formula, space group, theory, remark, magnetic moment per atom [Bohr magnetons per atom]
Li2Cu2MgSi4O12, P-1, r2SCAN+U, -, 0.00
Mg2GaPN4, "Pc, No. 7", r2SCAN meta-GGA, -, 0.00
LiYMo2O8, I-4, r2SCAN meta-GGA, -, 0.00
PtAg7 intermetallic, "Fm-3m, No. 225", revTPSS, -, 0.00
Hf5Cu3 intermetallic, "P4/mmm, No. 123", r2SCAN meta-GGA, the magnetic order is undecided, 0.05
chalcopyrite TlAgSe2, -, r2SCAN+rVV10, -, 0.00
NaH3Se2O6, P21/c, r2SCAN+rVV10, -, 0.00
AgGaTeSe, "Cc, No. 9", HSE06 hybrid DFT, -, 0.00
strontium thorium bromide SrThBr6, "Pmma, No. 51", r2SCAN+rVV10, -, 0.00
MgSnO3, R3c, HSEsol, -, 0.00
ordered Mg0.75Zn0.25Te, "I-42m, No. 121", r2SCAN+rVV10, -, 0.00
palladium selenide Pd4Se, "P-421c, No. 114", r2SCAN+rVV10, -, 0.00
HfTeO5, "P21/c, No. 14", r2SCAN meta-GGA, -, 0.00
double perovskite Ba2HoNbO6, -, r2SCAN meta-GGA, 4f moments left out, 0.00
Y2TeS2, "Immm, No. 71", r2SCAN meta-GGA, -, 0.00
ZnBeTe2, I-42d, HSE06 hybrid DFT, -, 0.00